DFT results

## monoclinic indium germanate, Cd atom occupying a Ge lattice site, substitution level 1/6
r2SCAN results
cell spin magnetic moment: 2 μB
highest spin magnetic moment among all atomic sites: 0.729 μB